Simulation summary

Crystal & Case & Method & Mean lead–ammonia bond length [Å] & Mean Pb–O(hydroxo) distance [Å] & Mean Pb–O(H2O) bond length [Å] & Number of hydrogen bonds donated to outer-sphere water molecules & H-bond count with outer waters (solute as acceptor) \\
\hline
aqueous [Pb(NH3)2(OH)(H2O)2]⁺ & square pyramidal, singlet & B3LYP-D4/C-PCM with 12 explicit outer waters & 2.549 & 2.279 & 2.848 & 6 & 3 \\